| crystal | symmetry | method | result |
|---|---|---|---|
| K₈CaSe₆ | No. 121 | r2SCAN+rVV10 | absorption of a small sphere in water (400 to 700 nm) 0.88 μm²/μm³; absorption of a small sphere in water (700 to 1350 nm) 18 μm²/μm³ |
| La₂PuO₆ | No. 71 | r2SCAN | sizes of spin moments (with spin-orbit coupling, Pu) 1.97 μB; net spin moment (with spin-orbit coupling) 1.90 μB per formula unit |
| Cs₂NaRuCl₆ | No. 164 | r2SCAN+rVV10 | electron density of states mass 11 m_e; effective density of conduction states at 300 K 9.7e+20 per cm³; distance to the next conduction band of its spin 1.08 eV; hole mass 8.0 m_e; hole density of states mass 5.7 m_e; effective density of valence states at 300 K 3.4e+20 per cm³ |
| ErNiGe | No. 62 | r2SCAN | mean interband ε2 from 800 to 2500 nm 18 |